First-principles data

[DFT-HSE06] TaCu₆Al₅ in Cmmm: atomic volume = 13.7 Å³ per atom
[DFT-PBEsol] Hf₃N₄ in Pnma: theoretical density = 11.80 g/cm3, average nearest-neighbor distance ⟨dNN⟩ = 2.105 angstrom, b-axis length = 3.223 angstrom, unit-cell edge length c = 10.65 angstrom, average Hf-site bond length (first coordination sphere) = 2.238 angstrom; vs observed: Hf3N4 (cubic (c-Hf3N4), I-43d): density 13.06 g/cm³
[DFT (LDA)] MnCu5P in P4/mmm: total magnetic moment per atom = 0.58 Bohr magnetons per atom
[DFT-HSE06] Sc₂HfZr₃Al₆ in Imm2, ordered, space group Imm2, 67% unlike pairs: computed energy gap = 0.00 eV